{"compound": "c-boron nitride", "system": "lithium replacing boron (Li_B)", "method": "HSE06 hybrid DFT", "distance from the Li atom to its nearest neighbour, N (charge +1) [Å]": 1.78, "displacement of the Li atom from the lattice site (charge +1) [Å]": 0.09, "distance from the Li atom to its nearest neighbour, N (charge 0) [Å]": 1.72, "displacement of the Li atom from the lattice site (charge 0) [Å]": 0.02}
{"compound": "amorphous In₂O₃", "system": "O atom (bonded to 4 In at 2.05 to 2.28 Å), defect-free, melt-quenched sample 5", "method": "r²SCAN with semicore states", "remark": "such values missed their lab check; a learned potential made the glass", "quadrupole coupling C_Q of ¹⁷O [MHz]": 2.60}
{"compound": "CF2C(O)O adsorbed on Ir(111) precovered with 7.8 F per nm²", "system": "1.03 nm² cell", "method": "optB88-vdW//rev-vdW-DF2", "remark": "the same calculation in rev-vdW-DF2 missed its lab check on clean surfaces", "formation energy (against H2O(g), CH4(g), HF(g) and H2(g)) [eV]": 3.97, "change in adsorption energy from the clean surface (positive if weaker) [eV]": 0.13}
{"compound": "V_Si near the Si₂N₂O/Si(001) interface", "system": "5.2 Å into Si from interface 1, 4-fold Si-coordinated site", "method": "r2SCAN meta-GGA", "remark": "one site in one model; a nearby site is lower; a lower state of another sort isn't counted; the same calculation in HSE06 missed its lab check", "transition level above valence band of Si (0/-1) [eV]": 0.70}
{"compound": "amorphous indium-zinc oxide (1:2 In:Zn)", "system": "O atom (bonded to 1 In and 3 Zn; 3.38 Å from the defect) at interstitial H (charge +1; as a hydroxyl; nearest metals Zn at 2.3 Å, Zn at 2.4 Å, Zn at 2.5 Å, In at 2.6 Å and Zn at 2.7 Å)", "method": "LAK on r²SCAN geometries", "remark": "such values missed their lab check; a learned potential made the glass; includes a lasting rearrangement of the glass", "quadrupole coupling C_Q of ¹⁷O [MHz]": 2.42}
{"compound": "an O vacancy near the interface of amorphous ZrO2 on amorphous Al2O3", "system": "0.6 Å into the amorphous ZrO2 from interface 1", "method": "HSE06 hybrid DFT", "remark": "one site in one model; shallow levels aren't counted; a lower structure may be missing", "stable charge with the Fermi level at the VBM of amorphous ZrO2 [e]": 2, "stable charge with the Fermi level at the CBM of amorphous ZrO2 [e]": 0.00}
{"compound": "amorphous indium-zinc oxide (1:3 In:Zn)", "system": "Zn atom (bonded to 4 O; 3.81 Å from the defect) at an O vacancy holding one H (charge +1; as H on metal; the missing O was bonded to 1 In and 3 Zn; nearest metals In at 1.8 Å, Zn at 2.1 Å, Zn at 2.2 Å, Zn at 2.2 Å and In at 3.3 Å)", "method": "LAK on r²SCAN geometries", "remark": "such values missed their lab check; a learned potential made the glass", "quadrupole coupling C_Q of ⁶⁷Zn [MHz]": -15.8}
{"compound": "surface Co(CO)(NO) splitting into Co(NO) and CO, all adsorbed, on Al/Co-terminated CoAl(110) precovered with 11.0 O per nm²", "system": "slab area 0.91 × 10⁻¹⁴ cm² per cell", "method": "RPBE//rev-vdW-DF2", "remark": "the surface itself rearranges; the program warned about an electronic state", "activation barrier from the adsorbed reactant [eV]": 0.34}
{"compound": "reaction of adsorbed hfac with adsorbed NH₃ to give adsorbed Hhfac and adsorbed NH₂ on Rh(100)", "system": "Hhfac: hexafluoroacetylacetone (enol), hfac: hexafluoroacetylacetonate", "method": "harmonic transition-state theory on optB88-vdW//rev-vdW-DF2", "remark": "the same calculation in rev-vdW-DF2 missed its lab check on barriers", "log10 of the backward rate constant in s⁻¹ (300 °C, per site at unit coverages)": 6.0}
{"compound": "SiH2Cl adsorbed on Si-terminated tetragonal MoSi2(112) precovered with 6.5 Br per nm²", "system": "1.24 nm² cell", "method": "rev-vdW-DF2", "remark": "the surface itself rearranges; the layer rearranges into a higher form than its reference, and a lower one may exist; the layer has a lower arrangement that the search missed", "shortest bond from adsorbate Si to surface Si [Å]": 2.37, "Si-H bond length within the adsorbate [Å]": 1.49, "Si-Cl bond length within the adsorbate [Å]": 2.08}
{"compound": "a-Ta₃₀Si₄₅C₂₅", "system": "liquid-quenched", "method": "DFT (PBEsol)", "remark": "some light atoms bonded to each other; not fully relaxed; a learned potential made the glass", "density of states at the Fermi level [states/(eV atom)]": 0.36}
{"compound": "an adatom of I on free-standing monolayer 2H-MoSe2", "method": "rev-vdW-DF2", "remark": "such values missed their lab check", "transition level above valence band (+1/0) [eV]": -0.17, "transition level below conduction band (+1/0) [eV]": 1.66, "transition level relative to the vacuum level (+1/0) [eV]": -5.70, "transition level above valence band (0/-1) [eV]": 0.80, "transition level below conduction band (0/-1) [eV]": 0.69, "transition level relative to the vacuum level (0/-1) [eV]": -4.73}
{"compound": "m-HfO₂(001)/a-SiO₂ heterostructure", "system": "Hf atom (bonded to 6 O at 2.03 to 2.15 Å; 2.3 Å from the defect's centre; 6.2 Å into the monoclinic HfO2 from the other interface) at an O vacancy (charge +2; 5.9 Å into the monoclinic HfO2 from the interface) in a stack", "method": "r²SCAN ΔSCF on HSE06 geometries", "remark": "atoms' shifts narrowly missed their lab check; one small model of the interface; the frozen core made Hf's shifts 21% too large in test molecules", "core-level Hf 4f binding-energy shift (relative to the mean line inside the monoclinic HfO2 without the defect) [eV]": 0.48}
{"compound": "monoclinic (P21/c) HfO2 with Y on 3.12% of the cation sites and H on 1.56% of the anion sites", "system": "stress-free, one quasi-random Hf31YO63H cell", "method": "r2SCAN meta-GGA", "remark": "not checked against measurements", "energy relative to the polar Pca21 phase [meV per formula unit]": -58.0}
{"compound": "a 3-atom Zn cluster on hydroxylated α-Al2O3(0001), with 15.3 bridging OH per nm²", "system": "lowest form found, unreacted with the surface", "method": "rev-vdW-DF2", "remark": "the same calculation in r2SCAN+rVV10 missed its lab check; the flat form isn't level", "binding energy per atom against isolated adatoms (positive if bound) [eV]": 0.05, "energy per atom relative to the bulk metal [eV]": 0.87, "binding energy per atom against free atoms (positive if bound) [eV]": 0.23}
{"compound": "clean (0001) surface of ruthenium", "system": "band of the antisymmetric C-H stretch of CH2 bonded to C and Ru (one mode per cell) at the reacting site after the step Pt(MeCp)Me3 → C9H15Pt* + H* (Pt(MeCp)Me3 dissociates at a C-H bond of the ring's methyl), computational cell 1.0 nm² in area", "method": "r²SCAN+rVV10", "remark": "not checked against measurements; the product may have lower forms", "infrared intensity (per cell, field normal to the surface) [km/mol]": 0.0}
{"compound": "Al/H co-substituted tetragonal HfO₂ of space group P42/nmc, with Al on 6.25% of cation sites and H on 3.12% of anion sites", "system": "zero stress, one Hf₃₀Al₂O₆₂H₂ special quasirandom structure (SQS)", "method": "DFT (PBEsol)", "remark": "the same calculation in r2SCAN+rVV10 missed its lab check; the tetragonal cell is distorted, and is tetragonal only on average; the cell is held, and may deform if free; functionals disagree widely", "mean static permittivity (at fixed strain)": 59.1, "lowest principal static permittivity (at fixed strain)": 18.6, "middle principal static permittivity (at fixed strain)": 65.0, "highest principal static permittivity (at fixed strain)": 93.5}
{"compound": "tetragonal strontium titanate", "system": "tungsten replacing titanium (W_Ti), charge +1, spin 1/2, about C1 symmetry, nucleus: Ti with 6 O at 1.89 to 2.00 Å, 3.92 Å from the atom with the most spin", "method": "PBEsol on HSE06 geometries", "remark": "hardly checked against measurements for such a metal; some of the distortion may be the host's own; the orbital term is left out, and may be large", "axial ⁴⁷Ti hyperfine coupling b (A∥ = a + 2b) [MHz]": 1.46}
{"compound": "In-Ga-Zn oxide (amorphous, 2:3:1 metal atomic ratio)", "system": "O atom (bonded to 1 In, 1 Ga and 1 Zn; 3.97 Å from the defect) at an O vacancy (charge 0; the missing O was bonded to 1 In and 2 Ga; nearest metals In at 1.3 Å, Ga at 1.8 Å, Ga at 2.4 Å, In at 3.3 Å and Zn at 3.5 Å)", "method": "LAK on r²SCAN geometries", "remark": "such values missed their lab check; a learned potential made the glass", "quadrupole coupling C_Q of ¹⁷O [MHz]": 4.65}
{"compound": "TiC", "space_group": "Fm-3m", "system": "interstitial N, another low site, N takes a site of C and pushes that atom out, N next to 6 Ti and 1 C, host C displaced off the lattice sites, 0.17 Å from the nearest ideal C site", "method": "r²SCAN+rVV10 on rescaled r²SCAN geometries", "remark": "not checked against measurements; the lowest interstitial has a host atom off its site, which may take a high barrier to reach", "relative energy (above r2SCAN's most stable site, which has N next to 6 Ti, host C displaced off the lattice sites; without zero-point energy) [eV]": 0.18}
{"compound": "a-TiO₂", "system": "reaction Ti-O + HBr → Ti-Br + H-O of one molecule with one Ti-O bond, state: product, site: one 1.92 Å bond selected for low TS energy, attacked Ti neighbours: 5 O, leaving O neighbours: 3 Ti, angles to the bond at O: 101°, 131°", "method": "r²SCAN+rVV10", "remark": "a learned potential made the glass; other bonds change too; the molecule falls apart with no barrier; the attacked bond doesn't fully break", "Bader charge of the attacked Ti [e]": 2.24, "Bader charge of the leaving O [e]": -1.32, "Bader charge of the molecule's Br [e]": -0.59, "Bader charge of the transferred H [e]": 0.62}
{"compound": "amorphous In-Zn oxide (In:Zn = 1:5)", "system": "O atom (bonded to 3 In and 1 Zn at 1.94 to 2.55 Å), defect-free, quenched sample 3", "method": "LAK on r²SCAN geometries", "remark": "such values missed their lab check; a learned potential made the glass", "quadrupole coupling C_Q of ¹⁷O [MHz]": 3.02}
{"compound": "H₃PO₄-mediated Si–N bond cleavage in the Si(OH)₃-NHSi(NH₂)₃ cluster model of SiN_x in water", "system": "3 additional explicit water molecules, 1 M etchant, associative mechanism", "method": "ωB97M-V/C-PCM//B3LYP-D4", "remark": "this method missed its lab check; ωB97M-V's Si-N barriers are far below those from measured etch rates", "Gibbs energy barrier at 25 °C (largest rise from the reactants or any minimum reached first) [kJ/mol]": 51.3, "log10 of the Eyring rate per bond in s⁻¹ (25 °C, 1 mol/L of etchant)": 3.8}
{"compound": "substitutional In on the Hf site in amorphous Hf₄₁Si₁₁N₄₈", "system": "averaged over the different sites", "method": "RPBE on r²SCAN geometries", "remark": "not checked against measurements; a learned potential made the glass; some hops differ from the host atom's; sites were chosen for an easy hop of the host's atom", "binding energy to a neighbouring Hf vacancy (positive if they attract) [eV]": 0.01}
{"compound": "wurtzite gallium nitride", "system": "lithium–indium complex (Li_Ga–In_Ga), charge -1, spin 1/2, about Cs symmetry, nucleus: Ga with 4 N at 1.93 to 1.96 Å, 1.94 Å from the atom with the most spin, mean of 2 alike", "method": "r²SCAN on HSE06 geometries", "remark": "the isotropic part lacks core polarization; in a test radical the isotropic part was over 25% off the all-electron value", "isotropic ⁶⁹Ga hyperfine coupling a [MHz]": -90.7, "axial ⁶⁹Ga hyperfine coupling b (A∥ = a + 2b) [MHz]": -0.55}
{"compound": "Hf", "space_group": "P63/mmc", "system": "Ag migration by the vacancy mechanism, on Hf's site, paired with a vacancy of Hf", "method": "PBEsol on r²SCAN geometries", "remark": "not checked against measurements", "migration barrier (within the (001) plane) [eV]": 0.84, "upper bound on the migration barrier (in all three dimensions) [eV]": 0.98, "top of the highest hop in which the guest moves (above the lowest guest-vacancy pair) [eV]": 0.80, "solute-vacancy binding energy (positive if they attract) [eV]": 0.07}
{"compound": "Mo₂N (dimolybdenum nitride)", "space_group": "I4₁/amd", "system": "free-standing (100) slab, 0.21 nm thick,, number of atomic layers N = 1", "method": "RPBE on rescaled r²SCAN geometries", "remark": "not checked against measurements", "excess energy over the bulk crystal (0 K) [eV/atom]": 1.464, "excess energy per nominal surface area (0 K) [J/m²]": 2.06}
{"compound": "low-cristobalite SiO₂(101) carrying 4.9 single (Q³) SiOH groups per 100 Å²", "system": "reaction B-O-H* + ZnEt2 → B-O-ZnEt* + C2H6 (next cycle's ligand exchange; following O-H* + BCl3 → O-BCl2* + HCl and then O-BCl2* + H2O → O-BCl(OH)* + HCl and then O-BCl(OH)* + H2O → O-B(OH)2* + HCl; the grafted B is bonded to one O of the surface), simulation box cross-sectional area: 1.63 nm2", "method": "transition-state theory on r²SCAN+rVV10", "remark": "this method missed its lab check on barriers", "log10 of the rate of crossing the barrier in s⁻¹ (from the gas at 1 Torr, per free site, 100 °C)": 2.8, "log10 of the rate of crossing the barrier in s⁻¹ (from the gas at 1 Torr, per free site, 200 °C)": 2.2, "log10 of the rate of crossing the barrier in s⁻¹ (from the gas at 1 Torr, per free site, 300 °C)": 1.8, "log10 of the rate of crossing the barrier in s⁻¹ (from the gas at 1 Torr, per free site, 400 °C)": 1.6, "log10 of the rate constant of crossing the barrier in s⁻¹ (from the adsorbed state, 100 °C)": 6.2, "log10 of the rate constant of crossing the barrier in s⁻¹ (from the adsorbed state, 200 °C)": 7.4}
{"compound": "extra cobalt atom in a low-density model of amorphous SiO₂", "system": "0 charge state, average over supercells", "method": "r2SCAN meta-GGA", "remark": "the glass is a bond-switching model", "Bader charge of Co (at the start of migration) [e]": 0.38, "net spin moment (at the start of migration) [μB]": 1, "distance from Co to its nearest atom (at the start of migration) [Å]": 1.75, "strain energy of the glass (at the start of migration) [eV]": 4.87}
{"compound": "Ni₃Al (trinickel aluminide)", "space_group": "Pm3̄m", "system": "interstitial nitrogen (Nᵢ), 1 bar N₂ atmosphere, in the absence of compound formation", "method": "PBEsol on rescaled r²SCAN geometries", "remark": "not checked against measurements; run without spin, though r2SCAN would give the crystal moments; beyond the dilute limit, so only a formal value", "log10 of the solubility in N atoms per host atom (100 °C)": 3.2, "log10 of the solubility in N atoms per host atom (400 °C)": -0.6}
{"compound": "polar orthorhombic (Pca21) Hf0.5Zr0.5O2 with Ba on 3.12% of the cation sites and compensating vacancies on 1.56% of the O sites", "system": "clamped to the polar phase's (111) plane at 0% biaxial strain, in its own lowest orientation, one quasi-random Zr16Hf15BaO63 cell", "method": "r2SCAN meta-GGA", "remark": "not checked against measurements", "energy relative to the polar Pca21 film [meV per formula unit]": 0.0}
{"compound": "γ-InSe (R3m) with Cd on 3.12% of the In sites (5.3×10²⁰ cm⁻³)", "system": "bulk layered crystal, periodic array of neutral dopants, site beside 3 Se and 1 In (in its layer's lower half, along z), at the undoped r2SCAN+rVV10 lattice, site symmetry 3m, no spin-orbit coupling", "method": "r²SCAN on r²SCAN+rVV10 geometries", "remark": "not checked against measurements; another form is close in energy, and other methods may prefer it", "dopant scattering potential for holes (rms matrix element times cell volume, between states 0.52 Å⁻¹ apart and 0.36 eV from the band edge) [eV Å³]": 120}